First-principles data

DFT-r2SCAN run on monoclinic tungsten dioxide, (011) slab finished: γ_surf = 3.0 J m⁻²
r2SCAN+rVV10 run on GeMo2O6 (P42/mnm), (211) surface finished: γ_surf = 1.8 J m⁻²
DFT-r2SCAN run on rosiaite-type strontium metaantimonate, (2-1-12) slab finished: γ_surf = 1.1 J m⁻²
r2SCAN+rVV10 run on orthorhombic Be2 Cl1 F7 (Ama2), (211) slab finished: γ_surf = 0.4 J m⁻²
DFT-r2SCAN run on orthorhombic B2 Be1 O6 Si1 (Fdd2), (100) slab finished: γ_surf = 1.1 J m⁻²
DFT-r2SCAN run on ZnGa2O4 (P4122), (001) surface finished: γ_surf = 1.5 J m⁻²
r2SCAN+U run on SrSeF (C2/m), (001) surface finished: γ_surf = 0.2 J m⁻²
DFT-r2SCAN run on orthorhombic Ge4 Li4 Nd3 (Immm), (100) slab finished: γ_surf = 1.1 J m⁻²
DFT-r2SCAN run on hexagonal C3 Nb4 Si1 (P6₃/mmc), (10-11) slab finished: γ_surf = 2.1 J m⁻²
DFT-r2SCAN run on orthorhombic Ir1 P1 Si1 (Pmn2₁), (111) slab finished: γ_surf = 1.8 J m⁻²
DFT-r2SCAN run on tetragonal Hf1 Ni1 Ta1 (P4/mbm), (221) slab, nonmagnetic calculation finished: γ_surf = 2.5 J m⁻²
DFT-r2SCAN run on orthorhombic Al2 Ga4 P4 S3 (Cmc2₁), (010) slab finished: γ_surf = 0.6 J m⁻²